DFT results

Hf2WSiO8 (I-4m2) was studied in DFT (PBE) (remark: without LO-TO splitting), where its highest-frequency Γ mode without LO–TO splitting equals 901 1/cm.
Ga5AlP6 (R3) was studied in DFT (PBEsol), where its ΔHf equals -0.42 eV atom⁻¹.
Within DFT (PBE), NiPt (P3m1) (-0.8% (11-20) biaxial strain) is found to have a lattice strain Δd/d0 of the (11-20) planes of 0.709 %.
Al4PSbAs2 (I-4) (+0.8% (110) biaxial strain) was studied in DFT (PBEsol), where its calculated VBM–CBM gap equals 0.91 eV.
Within DFT (r2SCAN), Cd4As2Se (P-6m2) is found to have a calculated VBM–CBM gap of 0.00 eV.
Within PET-OMat-S (machine-learned potential), MnFe3 (P2/m) is found to have a mean atomic volume of 11.2 Å³/atom.
Within DFT (r2SCAN), kappa-Ga2O3 (Pna21) (remark: doubtful) is found to have an orientationally averaged effective hole mass (harmonic average) of 1.822 m_0.
Within DFT (PBEsol), MgAl (P4/mmm) is found to have a mass density of 2.254 g/cm³ and an avg. NN distance rNN of 2.975 Å.
Si5Ge3 (P-43m) (-2.25% axial strain in the [110] direction) was studied in GFN1-xTB (tight binding), where its mean atomic volume equals 22.6 Å³/atom.
InGaSe2 (R3m) (using the InGaS2 cell parameters) was studied in PBE+D3(BJ), where its avg. NN distance rNN equals 2.515 Å and its mean Se-site bond distance (CN = 3) equals 2.518 Å.
ZrTa2C3 (C2/m) (atomic ordering with C2/m symmetry) was studied in DFT (PBE), where its mass density equals 11.52 g/cm³, its avg. NN distance rNN equals 2.252 Å, its unit-cell edge length a equals 5.567 Å, its lattice parameter b equals 9.636 Å, its lattice constant c equals 5.576 Å and its conventional unit-cell parameter β equals 109.5 °.
Within r²SCAN+rVV10, Ba2RuNbO6 (P4/mmm) is found to have a calculated VBM–CBM gap of 0.00 eV.
YNi4In8 (I4/mmm) was studied in DFT (PBE), where its unit-cell edge length a equals 9.376 Å and its lattice constant c equals 5.635 Å.
B20 CoSi (P213) (+2.4% (001) biaxial strain) was studied in DFT (PBEsol), where its total energy per atom referenced to zero strain equals 15.50 meV/atom and its average in-plane stress (tensile positive) equals 9.499 GPa.
A 2D slab of SnBiSbTe4 was studied in DFT (PBE), where its E_vac − E_CBM equals 4.35 eV.
Within DFT (PBE), Sr2HfSnO6 (Fm-3m) is found to have a mean atomic volume of 14.1 Å³/atom.
Within DFT (PBEsol), ZrTa6C7 (R-3m) ((0001) plane strained biaxially by +1.5%, remaining dimensions unchanged) is found to have an avg. NN distance rNN of 2.249 Å, a distance from carbon to the closest atom in its first coordination shell of 2.238 Å and a longest center-to-vertex distance in the C coordination polyhedron of 2.325 Å.
Rb2TaNbO6 (Fm-3m) was studied in MACE-MPA-0 (machine-learned potential), where its mean atomic volume equals 13.7 Å³/atom.
Ga5AlN6 (P3m1) (+1% uniaxial strain along [11-20], other dimensions held) was studied in DFT (PBE), where its calculated VBM–CBM gap equals 2.20 eV.
LiAuReCl6 (R3) was studied in rev-vdW-DF2, where its net magnetic moment μ equals 0.33 μB/atom.
Within DFT (PBEsol), PbSi3 (C2/m) (using the SnSi3 cell parameters) (remark: doubtful) is found to have a DOS near EF (about ±0.2 eV) of 0.071 states/eV per atom.
Within DFT (PBE), Cs2SbNbO6 (P4/mmm) is found to have a mean atomic volume of 14.4 Å³/atom.
ScOBiS2 (P4/nmm) was studied in MACE-MPA-0+D3(BJ) (machine-learned potential) (remark: doubtful: the cell is unstable against strain in DFT), where its Voigt–Reuss–Hill shear modulus equals 20.95 GPa, its VRH Young's modulus equals 57.64 GPa, its elastic constant C11 equals 148.3 GPa, its elastic constant C12 equals 79.37 GPa, its elastic constant C13 equals 50.61 GPa and its elastic constant C33 equals 83.83 GPa.
Within MACE-MPA-0 (machine-learned potential), InGa2Al2Sb5 (Imm2) (+1% biaxial strain in the (100) plane) is found to have a mean atomic volume of 31.4 Å³/atom.
Ga2Al2SbPAs2 (Ama2) was studied in DFT (r2SCAN), where its ΔHf equals -0.45 eV atom⁻¹.
Cs2Nb2I3Br3 (Amm2) was studied in SevenNet-l3i5 (machine-learned potential), where its mean atomic volume equals 40.4 Å³/atom.
Within DFT (PBEsol), CuAlTi2O6 (R3) ((0001) plane strained biaxially by -2.25%, remaining dimensions unchanged) (remark: doubtful) is found to have an ε∞ (isotropic average) of 9.901 and an orientationally averaged refractive index in the long-wavelength limit of 3.147.
Al4P3As (Amm2) was studied in DFT (PBEsol), where its calculated VBM–CBM gap equals 1.23 eV.
Within DFT (r2SCAN), TaNbO4 (P21/c) is found to have a distance from niobium to the closest atom in its first coordination shell of 2.009 Å and a longest center-to-vertex distance in the Nb coordination polyhedron of 2.099 Å.
chalcopyrite CuGaSe2 (I-42d) (-1.5% (001) biaxial strain) was studied in hybrid DFT (HSE06), where its calculated VBM–CBM gap equals 1.20 eV. Measurements on unstrained CuGaSe2 (chalcopyrite, I-42d) find a band gap of 1.7 eV (direct).
LaScO3 (R-3c) was studied in DFT (r2SCAN), where its ΔHf equals -3.86 eV atom⁻¹.
rhombohedral Fe2S3O12 ((0001) plane strained biaxially by +2%, remaining dimensions unchanged) was studied in DFT (PBEsol), where its avg. NN distance rNN equals 1.541 Å, its distance from oxygen to the closest atom in its first coordination shell equals 1.477 Å and its longest center-to-vertex distance in the O coordination polyhedron equals 1.483 Å.